First-principles data

RhZrP [Pnma, #62], positive charge carriers (holes) | r2SCAN+SOC (remark: The undoped crystal's own electrons and holes change the coefficient by 10 μV/K or more up to 10²¹ per cm³ at 300 K, up to 10²¹ at 600 K and up to 10²¹ at 900 K, and the second set's often at heavier doping and lower temperature too. Those values, of which some even have their sign reversed, hang on the overlap, and on giving electrons and holes the same relaxation time. r2SCAN can close a real gap. HSE06 gives these bands no gap) | thermopower S with 1e+18 carriers/cm³ at 300 K 23 μV/K | thermopower S with 1e+19 carriers/cm³ at 300 K 26 μV/K | thermopower S with 1e+20 carriers/cm³ at 300 K 48 μV/K | thermopower S with 1e+21 carriers/cm³ at 300 K 57 μV/K